Calculated properties

According to r2SCAN, Y$_{11}$La$_5$O$_{24}$ in P1, No. 1 has a lanthanum 5d occupation number per atom of 1.2, a normalized first moment of the occupied La 5d projected density of states about the VBM of -1.91 eV, a lanthanum 4f occupation number per atom of 0.2, a normalized first moment of the occupied La 4f projected density of states about the VBM of -1.00 eV, an yttrium 4d occupation number per atom of 1.2 and a normalized first moment of the occupied Y 4d projected density of states about the VBM of -1.89 eV.